Calculated properties

gaseous TeHPh, name: hydrido(phenyl)tellurium by ωB97X-D3(BJ) => Te-H distance (center to ligand) 1.655 Å, Te-C distance (center to ligand) 2.103 Å, C-Te-H angle 94 degrees
gaseous TeH(OEt) by PBE0-D3(BJ) => Te-H distance (centre to ligand) 1.669 Å, Te-O distance (centre to ligand) 1.955 Å, intrinsic atomic orbital charge on the central Te 0.45 e, Bader charge on the central Te 0.78 e